LDA predicts that TiHfO₄ in I4̄m2, no. 119 (1 + 1 superlattice) has a calculated VBM–CBM gap of 2.24 eV. In experiments on TiHfO4 (orthorhombic, Pbcn), the optical gap is 3.42 eV (film, as deposited, indirect allowed transition, XPS Hf:Ti 0.48:0.52, optical absorption).